Computed values

Formula & Space group & System & Theory & Result \\
\hline
CaHfS3 (calcium hafnium sulfide) & Pnma & (100) slab, 13.9 Å slab & DFT (PBEsol) & ionisation energy 6.11 eV \\
Ta4PtNi & P4/mcc & (101) surface, 5.9 Å film & r2SCAN+rVV10 & WF 4.42 eV \\
Zn2BeSTe2(10-10) surface & P6_3mc & 10.4 Å slab & HSE12+SOC & conduction band minimum below the vacuum level 3.14 eV \\
PdF4 (palladium tetrafluoride) & Cmce & ultrathin sheet, layer count 1 & rVV10 & WF 9.40 eV \\